Relaxed structures from a DFT study of C at the coincidence interface of Mo(110) with two sheets of graphene

They can include metastable forms and reference structures, such as a clean host or a free molecule. Learned potentials proposed many of the starting structures, and made any amorphous part.

A periodic cell (1 C and 128 Mo atoms), relaxed in r2SCAN+rVV10:
129
Lattice="12.5754 0 0 0 12.5754 0 0 0 12.5754" pbc="T T T"
Mo 9.431 0 0
Mo 3.15 3.14 0.001
Mo 9.432 3.141 0
Mo 0.004 3.164 0.003
Mo 0.003 6.298 0.009
Mo 3.159 6.289 0.01
Mo 6.291 6.283 -0.001
Mo 9.422 6.289 0.01
Mo 0.003 9.418 0.008
Mo 3.159 9.426 0.01
Mo 6.291 9.432 -0.001
Mo 9.422 9.427 0.01
Mo 0.003 12.552 0.003
Mo 3.15 12.574 0.001
Mo 1.573 1.569 1.559
Mo 4.717 1.569 1.568
Mo 7.864 1.569 1.567
Mo 11.008 1.57 1.557
Mo 1.577 4.713 1.578
Mo 4.72 4.711 1.571
Mo 7.861 4.712 1.571
Mo 11.004 4.713 1.577
Mo 1.58 7.857 1.577
Mo 4.721 7.857 1.571
Mo 7.861 7.857 1.571
Mo 11.003 7.857 1.576
Mo 1.577 11.002 1.578
Mo 4.72 11.003 1.571
Mo 7.86 11.002 1.571
Mo 11.004 11.002 1.577
Mo 0.003 0.001 3.141
Mo 3.146 0 3.142
Mo 6.291 0.002 3.142
Mo 9.435 0.001 3.142
Mo 0.003 3.138 3.142
Mo 3.146 3.138 3.141
Mo 6.291 3.137 3.141
Mo 9.435 3.139 3.141
Mo 0.003 6.284 3.141
Mo 3.149 6.282 3.141
Mo 6.291 6.279 3.141
Mo 9.433 6.283 3.142
Mo 0.003 9.43 3.141
Mo 3.148 9.432 3.141
Mo 6.29 9.435 3.141
Mo 9.433 9.432 3.141
Mo 1.573 1.569 4.726
Mo 4.718 1.57 4.716
Mo 7.865 1.57 4.715
Mo 11.009 1.57 4.724
Mo 1.578 4.713 4.706
Mo 4.721 4.712 4.712
Mo 7.862 4.711 4.711
Mo 11.005 4.713 4.705
Mo 1.579 7.857 4.706
Mo 4.721 7.857 4.712
Mo 7.861 7.857 4.711
Mo 11.001 7.857 4.706
Mo 1.577 11.001 4.706
Mo 4.721 11.002 4.712
Mo 7.862 11.003 4.712
Mo 11.005 11.001 4.705
Mo 6.291 0 6.286
Mo 9.432 -0.001 6.282
Mo 3.15 3.139 6.283
Mo 6.291 3.138 6.286
Mo 9.432 3.14 6.283
Mo 0.003 3.163 6.28
Mo 0.003 6.297 6.274
Mo 3.16 6.288 6.272
Mo 6.29 6.282 6.283
Mo 9.422 6.288 6.272
Mo 0.003 9.416 6.274
Mo 3.16 9.426 6.272
Mo 6.29 9.432 6.283
Mo 9.422 9.425 6.273
Mo 0.002 12.55 6.28
Mo 3.15 12.573 6.283
Mo 1.609 4.758 7.824
Mo 10.972 4.759 7.823
Mo 1.587 7.857 7.845
Mo 10.995 7.857 7.845
Mo 1.609 10.957 7.823
Mo 10.972 10.955 7.822
Mo 1.543 1.57 7.891
Mo 4.708 1.569 7.86
Mo 7.874 1.569 7.859
Mo 11.039 1.569 7.89
Mo 4.727 4.712 7.855
Mo 7.855 4.713 7.854
Mo 4.726 7.857 7.852
Mo 7.856 7.857 7.852
Mo 4.727 11.001 7.855
Mo 7.855 11.002 7.854
Mo 6.291 0.001 9.429
C 0.004 1.57 9.43
Mo 6.291 3.138 9.429
Mo 3.153 3.163 9.43
Mo 9.43 3.164 9.429
Mo 0.006 3.509 9.43
Mo 3.159 6.297 9.429
Mo 6.291 6.284 9.429
Mo 9.423 6.298 9.429
Mo 0.003 6.36 9.429
Mo 0.003 9.354 9.429
Mo 3.158 9.417 9.429
Mo 6.291 9.43 9.429
Mo 9.423 9.417 9.429
Mo 0.001 12.205 9.428
Mo 3.152 12.551 9.43
Mo 9.429 12.552 9.429
Mo 1.543 1.57 10.969
Mo 4.707 1.57 11
Mo 7.874 1.57 10.998
Mo 11.039 1.569 10.968
Mo 4.727 4.713 11.004
Mo 7.855 4.713 11.003
Mo 1.609 4.76 11.035
Mo 10.972 4.758 11.035
Mo 1.587 7.857 11.013
Mo 4.726 7.857 11.005
Mo 7.855 7.857 11.005
Mo 10.995 7.857 11.012
Mo 1.61 10.956 11.035
Mo 4.727 11.002 11.004
Mo 7.855 11.002 11.003
Mo 10.972 10.956 11.034
Mo 6.291 0.001 12.572
Mo 6.291 3.139 12.573

A periodic cell (1 C and 127 Mo atoms), relaxed in r2SCAN+rVV10:
128
Lattice="12.5754 0 0 0 12.5754 0 0 0 12.5754" pbc="T T T"
Mo 6.234 0 0.001
Mo 9.172 0 0
C 11.297 0.001 0
Mo 0.042 3.141 0
Mo 3.152 3.143 -0.001
Mo 6.293 3.149 0
Mo 9.442 3.134 0
Mo 0.01 6.288 -0.001
Mo 3.155 6.288 0
Mo 6.302 6.288 0
Mo 9.443 6.288 0
Mo 0.041 9.433 -0.001
Mo 3.152 9.435 -0.001
Mo 6.294 9.427 0
Mo 9.442 9.443 0
Mo 11.067 1.493 1.491
Mo 11.068 11.084 1.492
Mo 1.586 1.575 1.573
Mo 4.721 1.574 1.573
Mo 7.851 1.595 1.593
Mo 1.582 4.722 1.57
Mo 4.723 4.717 1.571
Mo 7.873 4.719 1.571
Mo 11.016 4.702 1.569
Mo 1.582 7.856 1.57
Mo 4.724 7.861 1.573
Mo 7.874 7.858 1.57
Mo 11.016 7.875 1.57
Mo 1.586 11.004 1.572
Mo 4.721 11.005 1.572
Mo 7.852 10.983 1.593
Mo 0.04 0.001 3.141
Mo 3.152 0 3.141
Mo 6.293 0.001 3.149
Mo 9.442 0 3.134
Mo 0.012 3.139 3.139
Mo 3.142 3.138 3.136
Mo 6.289 3.149 3.149
Mo 9.444 3.141 3.139
Mo 0.013 6.288 3.143
Mo 3.156 6.289 3.145
Mo 6.303 6.288 3.145
Mo 9.447 6.288 3.141
Mo 0.012 9.438 3.138
Mo 3.141 9.439 3.136
Mo 6.289 9.428 3.149
Mo 9.444 9.436 3.139
Mo 1.583 1.572 4.72
Mo 4.724 1.572 4.715
Mo 7.874 1.571 4.718
Mo 11.016 1.571 4.7
Mo 1.583 4.714 4.713
Mo 4.728 4.717 4.715
Mo 7.875 4.717 4.717
Mo 11.019 4.712 4.71
Mo 1.583 7.863 4.713
Mo 4.728 7.86 4.715
Mo 7.875 7.86 4.715
Mo 11.019 7.865 4.71
Mo 1.583 11.005 4.721
Mo 4.724 11.004 4.714
Mo 7.875 11.006 4.718
Mo 11.017 11.005 4.7
Mo 0.009 0 6.288
Mo 3.153 0.001 6.288
Mo 6.301 0.001 6.287
Mo 9.445 0 6.288
Mo 0.012 3.144 6.287
Mo 3.157 3.146 6.288
Mo 6.302 3.146 6.288
Mo 9.447 3.142 6.288
Mo 0.001 6.288 6.286
Mo 3.146 6.288 6.287
Mo 6.293 6.288 6.287
Mo 9.433 6.288 6.287
Mo 0.012 9.432 6.287
Mo 3.157 9.43 6.288
Mo 6.303 9.429 6.288
Mo 9.447 9.434 6.288
Mo 1.583 1.571 7.854
Mo 4.724 1.573 7.86
Mo 7.875 1.571 7.856
Mo 11.017 1.571 7.874
Mo 1.583 4.715 7.861
Mo 4.729 4.716 7.86
Mo 7.875 4.716 7.859
Mo 11.019 4.711 7.864
Mo 1.583 7.861 7.86
Mo 4.729 7.86 7.86
Mo 7.876 7.86 7.859
Mo 11.02 7.864 7.864
Mo 1.582 11.005 7.854
Mo 4.724 11.004 7.86
Mo 7.875 11.005 7.856
Mo 11.017 11.005 7.874
Mo 0.041 0 9.434
Mo 3.153 0.001 9.433
Mo 6.294 0 9.427
Mo 9.443 -0.001 9.442
Mo 0.012 3.14 9.435
Mo 3.142 3.136 9.438
Mo 6.29 3.149 9.427
Mo 9.445 3.139 9.436
Mo 0.012 6.288 9.431
Mo 3.157 6.288 9.43
Mo 6.303 6.287 9.429
Mo 9.448 6.287 9.434
Mo 0.013 9.435 9.436
Mo 3.142 9.439 9.438
Mo 6.29 9.427 9.427
Mo 9.445 9.437 9.437
Mo 1.587 1.575 11.001
Mo 4.723 1.573 11.003
Mo 7.852 1.594 10.981
Mo 1.582 4.721 11.002
Mo 4.724 4.716 11.003
Mo 7.874 4.719 11.004
Mo 11.016 4.701 11.004
Mo 1.581 7.855 11.003
Mo 4.724 7.86 11.004
Mo 7.873 7.857 11.004
Mo 11.015 7.874 11.005
Mo 1.587 11 11
Mo 4.723 11.004 11.002
Mo 7.851 10.983 10.981
Mo 11.068 1.491 11.085
Mo 11.07 11.084 11.084
Mo 3.098 0.001 12.574

A periodic cell (89 C and 96 Mo atoms), relaxed in r2SCAN+rVV10 with the first 60 atoms held:
185
Lattice="1.8149 10.2666 0 -9.9819 5.1333 0 1.5356 -0.8638 19.158" pbc="T T T"
C -5.473 10.73 13.515
C -4.086 11.024 13.556
C -4.894 8.398 13.664
C -3.52 8.694 13.7
C -5.863 9.403 13.68
C -3.122 10.023 13.72
C -6.438 11.729 13.681
C -6.036 13.057 13.738
C -4.665 13.352 13.743
C -3.699 12.345 13.768
C -5.284 7.086 13.942
C -6.088 4.4 14.004
C 2.191 6.304 14.019
C -2.564 7.698 13.98
C -7.204 9.109 14.049
C -6.99 14.052 14.034
C -4.173 2.376 14.132
C -4.732 4.732 14.127
C -8.411 5.111 14.133
C -7.046 5.419 14.098
C -4.325 6.07 14.054
C -2.96 6.374 14.087
C -6.639 6.76 14.107
C -1.772 10.313 14.091
C 1.794 4.966 14.169
C 1.209 7.289 14.19
C -7.604 7.77 14.231
C -1.184 7.99 14.183
C 1.611 8.627 14.218
C -0.783 9.33 14.216
C 0.599 0.989 14.321
C -1.795 1.696 14.327
C 0.995 2.318 14.279
C -3.769 3.719 14.279
C -2.386 4.034 14.284
C 0.403 4.657 14.289
C -1.989 5.363 14.285
C -0.193 6.996 14.263
C 0.618 9.624 14.3
C -1.373 11.651 14.26
C -0.797 0.695 14.408
C -1.396 3.029 14.396
C 0.005 3.324 14.389
C -0.593 5.658 14.356
Mo -6.158 7.075 16.447
Mo 1.085 1.962 16.542
Mo -7.962 4.524 16.469
Mo -5.227 4.489 16.457
Mo -2.489 4.467 16.54
Mo -3.43 7.044 16.461
Mo 2.043 7.047 16.482
Mo -0.707 7.073 16.534
Mo -7.042 9.609 16.457
Mo -4.327 9.641 16.536
Mo -1.64 9.649 16.503
Mo 1.114 9.608 16.546
Mo -5.235 12.199 16.531
Mo -2.529 12.222 16.48
Mo -1.604 1.899 16.568
Mo 0.206 4.518 16.552
Mo -0.417 2.796 1.749
Mo -9.502 5.365 1.739
Mo -6.79 5.378 1.726
Mo -4.061 5.375 1.74
Mo -1.326 5.368 1.746
Mo -7.687 7.933 1.726
Mo -4.966 7.936 1.735
Mo 0.484 7.938 1.746
Mo -8.594 10.501 1.737
Mo -5.872 10.498 1.724
Mo -3.137 10.488 1.738
Mo -6.777 13.065 1.729
Mo -4.059 13.07 1.731
Mo -3.147 2.799 1.754
Mo -2.227 7.928 1.753
Mo -0.423 10.501 1.755
Mo -7.683 4.099 3.938
Mo -7.701 11.775 3.94
Mo -4.937 11.764 3.919
Mo -1.327 1.514 3.991
Mo -4.967 4.093 3.954
Mo -2.234 4.098 3.969
Mo 0.473 4.092 3.975
Mo -8.609 6.653 3.975
Mo -5.884 6.657 3.954
Mo -3.141 6.651 3.973
Mo -0.416 6.665 3.992
Mo -6.792 9.214 3.954
Mo -4.05 9.215 3.954
Mo -1.32 9.218 3.989
Mo 1.391 9.222 3.979
Mo -2.23 11.792 3.97
Mo -6.67 12.984 6.029
Mo -4.984 7.93 6.15
Mo -5.88 10.477 6.14
Mo -3.154 2.845 6.191
Mo -0.452 2.829 6.218
Mo -6.805 5.366 6.187
Mo -4.064 5.385 6.171
Mo -1.338 5.395 6.239
Mo 1.375 5.388 6.216
Mo -7.734 7.915 6.189
Mo -2.242 7.948 6.212
Mo -3.138 10.521 6.168
Mo -0.435 10.539 6.238
Mo -4.023 13.09 6.179
Mo 0.452 0.2 6.282
Mo 0.503 7.98 6.3
C 2.162 8.694 7.515
Mo -1.401 1.585 8.318
Mo -5.904 6.619 8.317
Mo -6.784 9.193 8.312
Mo -4.105 9.241 8.304
Mo -4.966 11.803 8.28
Mo -7.771 4.144 8.357
Mo -4.946 4.082 8.36
Mo -2.238 4.134 8.356
Mo 0.487 4.141 8.407
Mo -8.661 6.73 8.417
Mo -3.188 6.691 8.367
Mo -1.415 9.25 8.401
Mo -2.252 11.799 8.401
Mo -7.701 11.872 8.378
Mo -0.469 6.669 8.471
Mo 1.203 9.359 9.161
C -4.988 10.422 10.408
C -5.791 7.793 10.472
C -4.39 8.085 10.467
C -3.995 9.422 10.529
C -6.386 10.121 10.488
C -4.584 11.76 10.514
C -5.58 12.753 10.529
C -6.989 3.827 10.586
C -5.584 4.118 10.6
C -5.189 5.456 10.552
C -6.185 6.462 10.57
C -3.411 7.078 10.64
C -8.173 8.488 10.633
C -6.785 8.798 10.565
C -2.607 9.737 10.602
C -7.371 11.13 10.618
C -7.968 4.814 10.734
C -3.8 5.747 10.69
C 1.236 5.689 10.706
C -7.58 6.161 10.653
C -2.035 7.389 10.661
C -1.636 8.739 10.73
C -3.189 12.059 10.652
C -6.968 12.452 10.679
C -4.597 3.128 10.751
C 0.829 4.352 10.783
C -8.566 7.149 10.812
C -2.205 11.074 10.79
C -1.082 6.377 10.85
C 0.279 6.701 10.856
C -2.846 4.747 10.992
C -1.484 5.051 11.042
C 0.685 8.026 11.046
C 2.065 8.318 11.019
C -0.286 9.043 11.032
C -3.248 3.424 11.098
C -0.517 4.046 11.088
C 2.468 9.65 11.062
C -0.32 0.39 11.235
C 0.07 1.731 11.168
C 0.105 10.366 11.245
C -0.87 11.371 11.174
C -2.289 2.429 11.303
C -0.901 2.724 11.3
Mo -6.165 3.218 18.647
Mo -7.054 5.78 18.642
Mo -4.334 5.791 18.639
Mo -5.226 8.353 18.642
Mo 0.21 0.651 18.711
Mo -3.447 3.214 18.68
Mo -0.699 3.22 18.725
Mo 2.046 3.228 18.672
Mo -1.61 5.787 18.7
Mo 1.133 5.795 18.678
Mo -2.512 8.337 18.671
Mo 0.206 8.346 18.682
Mo 2.922 8.357 18.676
Mo -6.145 10.931 18.651
Mo -3.434 10.904 18.663
Mo -0.722 10.904 18.689

A periodic cell (89 C and 96 Mo atoms), relaxed in r2SCAN+rVV10 with the first 60 atoms held:
185
Lattice="1.8149 10.2666 0 -9.9819 5.1333 0 1.5356 -0.8638 19.158" pbc="T T T"
C -5.473 10.73 13.515
C -4.086 11.024 13.556
C -4.894 8.398 13.664
C -3.52 8.694 13.7
C -5.863 9.403 13.68
C -3.122 10.023 13.72
C -6.438 11.729 13.681
C -6.036 13.057 13.738
C -4.665 13.352 13.743
C -3.699 12.345 13.768
C -5.284 7.086 13.942
C -6.088 4.4 14.004
C 2.191 6.304 14.019
C -2.564 7.698 13.98
C -7.204 9.109 14.049
C -6.99 14.052 14.034
C -4.173 2.376 14.132
C -4.732 4.732 14.127
C -8.411 5.111 14.133
C -7.046 5.419 14.098
C -4.325 6.07 14.054
C -2.96 6.374 14.087
C -6.639 6.76 14.107
C -1.772 10.313 14.091
C 1.794 4.966 14.169
C 1.209 7.289 14.19
C -7.604 7.77 14.231
C -1.184 7.99 14.183
C 1.611 8.627 14.218
C -0.783 9.33 14.216
C 0.599 0.989 14.321
C -1.795 1.696 14.327
C 0.995 2.318 14.279
C -3.769 3.719 14.279
C -2.386 4.034 14.284
C 0.403 4.657 14.289
C -1.989 5.363 14.285
C -0.193 6.996 14.263
C 0.618 9.624 14.3
C -1.373 11.651 14.26
C -0.797 0.695 14.408
C -1.396 3.029 14.396
C 0.005 3.324 14.389
C -0.593 5.658 14.356
Mo -6.158 7.075 16.447
Mo 1.085 1.962 16.542
Mo -7.962 4.524 16.469
Mo -5.227 4.489 16.457
Mo -2.489 4.467 16.54
Mo -3.43 7.044 16.461
Mo 2.043 7.047 16.482
Mo -0.707 7.073 16.534
Mo -7.042 9.609 16.457
Mo -4.327 9.641 16.536
Mo -1.64 9.649 16.503
Mo 1.114 9.608 16.546
Mo -5.235 12.199 16.531
Mo -2.529 12.222 16.48
Mo -1.604 1.899 16.568
Mo 0.206 4.518 16.552
Mo -9.495 5.363 1.743
Mo -6.784 5.369 1.725
Mo -4.058 5.373 1.741
Mo -7.69 7.937 1.727
Mo -4.964 7.938 1.73
Mo -2.224 7.926 1.746
Mo 0.491 7.93 1.744
Mo -8.591 10.498 1.747
Mo -5.871 10.5 1.733
Mo -3.139 10.493 1.741
Mo -6.774 13.062 1.733
Mo -4.052 13.062 1.737
Mo -3.14 2.798 1.757
Mo -0.416 2.796 1.751
Mo -1.318 5.36 1.753
Mo -0.422 10.5 1.758
Mo -4.964 4.079 3.942
Mo -5.894 6.674 3.925
Mo -3.125 6.659 3.947
Mo -1.326 1.523 3.993
Mo -7.68 4.083 3.957
Mo -2.231 4.081 3.985
Mo 0.481 4.083 3.991
Mo -8.598 6.646 3.973
Mo -0.422 6.636 3.995
Mo -6.779 9.219 3.958
Mo -4.037 9.22 3.954
Mo -1.312 9.208 3.98
Mo 1.392 9.206 3.969
Mo -7.685 11.785 3.973
Mo -4.949 11.782 3.954
Mo -2.22 11.788 3.982
Mo -4.158 5.453 6.045
Mo -4.952 7.958 6.149
Mo -5.847 10.507 6.145
Mo 0.497 0.202 6.202
Mo 1.391 5.349 6.21
Mo -6.801 5.358 6.19
Mo -7.688 7.918 6.184
Mo -2.224 7.915 6.219
Mo 0.491 7.911 6.24
Mo -3.094 10.525 6.181
Mo -0.387 10.479 6.218
Mo -6.772 13.06 6.167
Mo -4.022 13.083 6.182
Mo -3.106 2.847 6.276
Mo -0.406 2.767 6.252
Mo -1.352 5.327 6.307
C -2.997 4.617 7.532
Mo -1.265 1.46 8.325
Mo -5.859 6.645 8.308
Mo -6.728 9.205 8.314
Mo -4.048 9.261 8.305
Mo -7.633 11.744 8.35
Mo -4.926 11.837 8.297
Mo -4.859 4.032 8.369
Mo -7.695 4.106 8.359
Mo 0.565 4.051 8.426
Mo -8.575 6.645 8.431
Mo -3.131 6.579 8.395
Mo -1.337 9.18 8.393
Mo 1.385 9.165 8.384
Mo -2.168 11.723 8.399
Mo -0.367 6.626 8.467
Mo -2.056 3.985 9.206
C -6.468 10.409 10.449
C -5.066 10.702 10.438
C -5.87 8.073 10.451
C -4.472 8.374 10.498
C -4.072 9.698 10.539
C -4.671 12.033 10.529
C -5.667 13.04 10.499
C -7.089 4.11 10.591
C -5.686 4.403 10.613
C -5.283 5.745 10.599
C 1.157 5.967 10.649
C -6.275 6.737 10.572
C -3.49 7.364 10.64
C -6.863 9.074 10.555
C -2.684 10.009 10.56
C -7.448 11.418 10.605
C -3.277 12.339 10.594
C -7.059 12.752 10.608
C -4.707 3.416 10.737
C -3.895 6.044 10.734
C -7.668 6.439 10.725
C -2.117 7.669 10.698
C -8.247 8.759 10.693
C -1.709 9.007 10.721
C -2.287 11.349 10.736
C 0.763 4.622 10.788
C -8.074 5.103 10.764
C 0.2 6.981 10.8
C 1.335 2.293 10.892
C -1.159 6.657 10.855
C 0.605 8.315 10.919
C 1.965 8.623 10.89
C -0.359 9.325 10.97
C 0.55 -0.325 11.059
C -3.349 3.711 11.094
C -0.589 4.321 11.1
C -2.945 5.044 11.065
C -1.562 5.336 11.084
C -0.945 11.633 11.11
C -2.373 2.706 11.246
C 0.025 10.641 11.227
C -0.405 0.665 11.299
C -0.003 1.995 11.261
C -0.98 2.997 11.318
Mo -6.164 3.216 18.648
Mo -7.052 5.78 18.643
Mo -4.333 5.791 18.638
Mo -5.225 8.355 18.643
Mo 0.213 0.648 18.712
Mo -3.446 3.211 18.681
Mo -0.699 3.216 18.725
Mo 2.046 3.226 18.674
Mo -1.608 5.785 18.7
Mo 1.135 5.79 18.679
Mo -2.512 8.339 18.672
Mo 0.207 8.344 18.683
Mo 2.922 8.354 18.678
Mo -6.143 10.929 18.653
Mo -3.433 10.905 18.665
Mo -0.719 10.905 18.691

A periodic cell (89 C and 96 Mo atoms), relaxed in r2SCAN+rVV10 with the first 60 atoms held:
185
Lattice="1.8149 10.2666 0 -9.9819 5.1333 0 1.5356 -0.8638 19.158" pbc="T T T"
C -5.473 10.73 13.515
C -4.086 11.024 13.556
C -4.894 8.398 13.664
C -3.52 8.694 13.7
C -5.863 9.403 13.68
C -3.122 10.023 13.72
C -6.438 11.729 13.681
C -6.036 13.057 13.738
C -4.665 13.352 13.743
C -3.699 12.345 13.768
C -5.284 7.086 13.942
C -6.088 4.4 14.004
C 2.191 6.304 14.019
C -2.564 7.698 13.98
C -7.204 9.109 14.049
C -6.99 14.052 14.034
C -4.173 2.376 14.132
C -4.732 4.732 14.127
C -8.411 5.111 14.133
C -7.046 5.419 14.098
C -4.325 6.07 14.054
C -2.96 6.374 14.087
C -6.639 6.76 14.107
C -1.772 10.313 14.091
C 1.794 4.966 14.169
C 1.209 7.289 14.19
C -7.604 7.77 14.231
C -1.184 7.99 14.183
C 1.611 8.627 14.218
C -0.783 9.33 14.216
C 0.599 0.989 14.321
C -1.795 1.696 14.327
C 0.995 2.318 14.279
C -3.769 3.719 14.279
C -2.386 4.034 14.284
C 0.403 4.657 14.289
C -1.989 5.363 14.285
C -0.193 6.996 14.263
C 0.618 9.624 14.3
C -1.373 11.651 14.26
C -0.797 0.695 14.408
C -1.396 3.029 14.396
C 0.005 3.324 14.389
C -0.593 5.658 14.356
Mo -6.158 7.075 16.447
Mo 1.085 1.962 16.542
Mo -7.962 4.524 16.469
Mo -5.227 4.489 16.457
Mo -2.489 4.467 16.54
Mo -3.43 7.044 16.461
Mo 2.043 7.047 16.482
Mo -0.707 7.073 16.534
Mo -7.042 9.609 16.457
Mo -4.327 9.641 16.536
Mo -1.64 9.649 16.503
Mo 1.114 9.608 16.546
Mo -5.235 12.199 16.531
Mo -2.529 12.222 16.48
Mo -1.604 1.899 16.568
Mo 0.206 4.518 16.552
Mo -0.41 2.789 1.744
Mo -9.487 5.35 1.734
Mo -6.768 5.357 1.724
Mo -4.045 5.359 1.742
Mo -7.675 7.92 1.719
Mo -4.958 7.93 1.727
Mo -2.223 7.914 1.747
Mo 0.489 7.924 1.746
Mo -8.589 10.499 1.73
Mo -5.865 10.492 1.721
Mo -3.133 10.486 1.74
Mo -0.416 10.489 1.744
Mo -6.769 13.06 1.73
Mo -4.046 13.056 1.733
Mo -3.139 2.791 1.754
Mo -1.319 5.356 1.754
Mo -5.864 6.628 3.932
Mo -6.795 9.226 3.916
Mo -4.025 9.214 3.932
Mo -4.939 11.776 3.946
Mo -1.32 1.492 3.966
Mo -7.662 4.07 3.952
Mo -4.936 4.074 3.969
Mo -2.226 4.076 3.987
Mo 0.488 4.065 3.969
Mo -8.578 6.635 3.954
Mo -3.131 6.634 3.974
Mo -0.417 6.636 3.989
Mo -1.319 9.188 3.984
Mo 1.402 9.206 3.968
Mo -7.678 11.776 3.955
Mo -2.215 11.765 3.97
Mo -5.064 8.003 6.016
Mo -5.849 10.512 6.133
Mo -6.743 13.061 6.148
Mo 0.511 0.208 6.177
Mo -0.396 2.747 6.2
Mo -3.1 2.764 6.199
Mo -1.301 5.317 6.247
Mo 1.398 5.337 6.174
Mo -6.74 5.361 6.185
Mo -7.705 7.901 6.187
Mo 0.508 7.913 6.218
Mo -3.114 10.469 6.191
Mo -0.398 10.459 6.222
Mo -3.993 13.08 6.172
Mo -4.008 5.392 6.262
Mo -2.237 7.873 6.288
C -3.9 7.161 7.489
Mo -1.319 1.454 8.34
Mo -2.156 3.982 8.316
Mo -7.636 4.115 8.319
Mo -5.763 6.589 8.344
Mo -4.024 9.114 8.341
Mo -6.76 9.199 8.285
Mo -7.604 11.756 8.315
Mo -4.933 11.804 8.288
Mo -4.872 3.999 8.387
Mo 0.526 4.058 8.427
Mo -8.592 6.646 8.393
Mo -0.3 6.603 8.409
Mo 1.451 9.167 8.37
Mo -2.223 11.715 8.377
Mo -1.276 9.195 8.453
Mo -2.895 6.498 9.099
C -6.673 10.593 10.42
C -6.084 8.263 10.525
C -7.079 9.255 10.541
C -4.284 9.886 10.543
C -5.274 10.895 10.458
C -4.873 12.217 10.527
C -3.481 12.528 10.547
C -7.269 12.931 10.489
C -5.87 13.223 10.471
C -7.292 4.287 10.572
C -5.896 4.588 10.617
C -8.286 5.293 10.623
C 0.934 6.142 10.642
C -6.49 6.923 10.594
C -4.69 8.566 10.618
C -2.901 10.192 10.583
C -7.664 11.594 10.552
C -4.904 3.6 10.741
C 1.514 3.821 10.732
C -5.508 5.934 10.705
C -7.894 6.63 10.661
C -0.035 7.144 10.743
C 0.368 8.491 10.695
C 1.738 8.806 10.683
C -2.494 11.532 10.69
C 0.316 -0.132 10.79
C -1.946 9.179 10.769
C -0.586 9.508 10.83
C 1.111 2.487 10.86
C 0.534 4.809 10.861
C -3.737 7.564 10.941
C -2.969 1.572 11.03
C -4.142 6.235 11.007
C -1.391 6.837 10.993
C -2.36 7.855 10.957
C -0.188 10.831 11.05
C -0.638 0.865 11.083
C -3.556 3.885 11.094
C -0.236 2.191 11.205
C -0.805 4.515 11.231
C -3.168 5.228 11.175
C -1.782 5.519 11.24
C -2.589 2.894 11.259
C -1.202 3.189 11.354
Mo -6.159 3.213 18.648
Mo -7.048 5.775 18.639
Mo -4.328 5.786 18.636
Mo -5.222 8.351 18.64
Mo 0.215 0.643 18.712
Mo -3.441 3.209 18.681
Mo -0.695 3.212 18.721
Mo 2.049 3.222 18.672
Mo -1.606 5.779 18.703
Mo 1.135 5.789 18.675
Mo -2.508 8.335 18.668
Mo 0.208 8.34 18.684
Mo 2.925 8.35 18.671
Mo -6.142 10.928 18.651
Mo -3.43 10.902 18.663
Mo -0.718 10.898 18.687
